DFT results

With HSEsol, we obtain for orthorhombic PbMgS2 (space group Pmmn) a calculated direct gap Eg,dir of 2.403 eV.

With DFT (r2SCAN), we obtain for tetragonal Cs2AuH5 (space group I4mm) (-1% (001) biaxial strain) a calculated VBM–CBM gap of 1.64 eV.